compound  symmetry  case  experiment  functional  remark  result
MoIr<sub>2</sub>  No. 63  -  -  r2SCAN meta-GGA  -  v<sub>F</sub> (rms) 4.69 10⁵ m/s; ω<sub>p</sub> (E ∥ a) 2.92 eV; plasma frequency ω<sub>p</sub> along b 4.04 eV; Drude plasma frequency for E ∥ c 6.43 eV
Ta2B  I4/mcm  (001) surface  -  r2SCAN meta-GGA  -  surface energy γ 3.02 J/m²
Ir3Si  I4/mcm  -  formation enthalpy -36.7 kcal/mol (298 K)  r2SCAN meta-GGA  -  E<sub>f</sub> -0.40 eV atom⁻¹
InSb3Te6  R-3m  -  -  HSE06 hybrid DFT  -  calculated energy band gap 0.00 eV
In<sub>3</sub>VO<sub>6</sub>  No. 148  -  -  r2SCANh  -  E<sub>f</sub> -2.07 eV atom⁻¹
Y₅AuTe₄ (110)  I4/m, No. 87  -  -  r2SCAN+rVV10  -  surface energy γ 0.75 J/m²
Mg<sub>2</sub>In<sub>2</sub>Se<sub>4</sub>S  No. 164  -  -  HSE06 hybrid DFT  -  E<sub>f</sub> -1.00 eV atom⁻¹
YCu<sub>2</sub>Ga<sub>3</sub>  No. 12  (51-1) slab  -  r2SCAN+rVV10  -  workfunction 4.21 eV
ordered Ta<sub>0.5</sub>Nb<sub>2.5</sub>C<sub>2</sub>  No. 12  -  -  r2SCAN meta-GGA  -  net magnetization 0.00 μ_B/atom
NaLiCdO<sub>2</sub>  No. 12  -  -  r2SCAN meta-GGA  -  calculated energy band gap 1.86 eV
Ta<sub>2</sub>Te<sub>3</sub>  No. 12  -  -  r2SCAN+D3  -  E<sub>f</sub> -0.41 eV atom⁻¹
Mn<sub>4</sub>Ni<sub>15</sub>Sb  No. 123  -  -  r2SCAN meta-GGA  -  rigidity modulus 95 GPa; E 244 GPa
barium chromate  No. 88  (112) slab, ISPIN = 1  -  r2SCAN meta-GGA  -  surface energy γ 0.42 J/m²
β-yttrium disilicate  No. 12  -  -  r2SCAN (on a learned potential's structures, which DFT didn't relax again where its forces were small, with any size correction from that potential's own relaxations)  -  migration energy E<sub>m</sub> of Cu_i along the easiest route 0.395 eV
Ag2MgGeO4  Pc  carriers: holes  -  HSE06 hybrid DFT  -  HSE06 hole effective mass along the lightest direction 4.71 m₀; HSE06 hole effective mass along the heaviest direction 12.08 m₀; assured HSE06 hole DOS effective mass 5.65 m₀; hole Fermi surface complexity factor (HSE06) 1.3; assured hole complexity factor calculated with the HSE06 hybrid functional 1.3; min[E<sub>VB1</sub>(k) − E<sub>VB2</sub>(k)] for the top two valence bands near the VBM (HSE06) 0.02 eV
Lu<sub>3</sub>SbO<sub>7</sub>  No. 63  -  -  HSE06 with spin-orbit coupling where it matters, over all directions  -  m<sub>e</sub>* 0.44 m₀
MgCd2ZnTe4  I-4  -  -  HSE06 hybrid DFT  -  net magnetization 0.00 μ_B/atom
Cd<sub>2</sub>ZnTe<sub>2</sub>Se  No. 36  neutral cadmium vacancy defect (VCd)  -  r2SCAN meta-GGA  -  change in total cell magnetization due to one vacancy 0.00 Bohr magnetons
Sc<sub>4</sub>Mg<sub>3</sub>Fe  No. 123  -  -  r2SCAN meta-GGA  -  bulk modulus K 53 GPa
Hf6CN  P-31c  -  -  r2SCAN meta-GGA  -  crystal density 12.86 g/cc; ΔE vs. competing phases 61 meV/atom; cohesive energy 7.14 eV atom⁻¹; DOS(E<sub>F</sub>) 0.68 per eV per atom
Zr<sub>2</sub>Be<sub>2</sub>In  No. 127  (301) slab  -  r2SCAN meta-GGA  -  workfunction 3.83 eV
CdC<sub>6</sub>O<sub>4</sub>N<sub>2</sub>H<sub>2</sub>  No. 14  -  -  r2SCAN+rVV10  -  E<sub>f</sub> -0.55 eV atom⁻¹
HfTa<sub>3</sub>N<sub>6</sub>  No. 11  -  -  r2SCAN meta-GGA  -  E<sub>f</sub> -1.38 eV atom⁻¹
Mg<sub>2</sub>Pd<sub>5</sub>Tl  No. 55  (201) slab  -  r2SCAN meta-GGA  on (201), next to Mg and Pd  E<sub>FS</sub>(H<sub>2</sub> dissociation, adjacent fragments, r²SCAN) -0.83 eV